Computed values

Within DFT-r2SCAN, K5NbO5 [Pbcm] is found to have a magnetic moment per atom of 0.0 Bohr magnetons per atom.

Within DFT-HSE06, ZnIn2GeN4 [Pc, monoclinic] is found to have a computed minimum direct band gap of 1.63 eV.

AlB2-type HfB2 [P6/mmm] was studied in r2SCAN+rVV10, where its maximum directional plasma frequency ω_p,max equals 4.73 eV.

Sr2CuTeO6 [I4/m] was studied in Boltzmann equation in the hybrid HSE06 (remark: without scattering by spins), where its κ_L,max/κ_L,min at 300 K (HSE06, BTE) equals 1.28, its LTC in the most thermally resistive direction at 300 K from the phonon Boltzmann equation at the HSE06 level equals 1.76 W/m-K and its orientation-averaged phonon thermal conductivity at 300 K calculated with the HSE06 hybrid functional equals 2.08 W/m-K.

Within DFT-r2SCAN, HfVO4 [Cmmm, orthorhombic] is found to have a ΔH_f of -3.1 eV atom⁻¹.

Within DFT-r2SCAN, Ti3PdC2 [P6_3/mmc, hexagonal] is found to have a density ρ of 6.24 g/cm³, a formation energy with respect to competing phases of 25 meV/atom, a cohesive energy of 6.43 eV atom⁻¹ and a DOS at the Fermi level of 0.73 per eV per atom.

Within r2SCAN+rVV10, an orthorhombic BeSiN2(210) slab is found to have a surface energy per unit area of 2.9 J/m^2.

Li2HgSnTe4 [I-42m] was studied in DFT-HSE06, where its computed bandgap energy equals 1.2 eV.

PbCu2CdTe3Se [Cm, monoclinic] was studied in DFT-HSE06, where its computed bandgap energy equals 0.0 eV.

Within DFT-PBEsol, BaLaSn [I4/mmm, tetragonal] is found to have a magnetic moment per atom of 0.0 Bohr magnetons per atom.

a SrGeO3(001) slab [P-1, triclinic] was studied in DFT-r2SCAN, where its surface energy per unit area equals 0.7 J/m^2.

Within DFT-PBEsol, CsTlPb [Cm, monoclinic] is found to have a resistivity × mean free path (ρλ) of 35.9 10⁻¹⁶ Ω m², a resistivity × electron MFP, best axis of 12.8 10⁻¹⁶ Ω m², a (ρλ)_max (worst axis) of 902.6 10⁻¹⁶ Ω m² and a current spin polarization P (majority minus minority) of 0.00 %.

a Nb4GaC2(001) slab [Cmcm, orthorhombic] was studied in DFT-r2SCAN, where its surface energy per unit area equals 2.4 J/m^2.

Within r2SCAN with spin-orbit coupling, AgIn5Te4S4 [P-42m, tetragonal] is found to have an energy gap at the r²SCAN level with spin–orbit interaction of 0.31 eV.

In the lab, Bi2Te2Se (R-3m) shows a thermal conductivity of 0.013 W/(cm K) (300 K, lattice part, n-type). tetradymite-type Bi2Te2Se [R-3m] (temperature: 300) was studied in r2SCAN+rVV10, where its κ_L,c(300 K) from DFT (r2SCAN) + phonon BTE equals 0.71 W/m-K.

Within r2SCAN+rVV10, at 300 K with vibrations, ZrOTe [P4/nmm, tetragonal] is found to have a phonon-corrected volume V at 300 K from the r2SCAN meta-GGA of 20.14 Å³ per atom.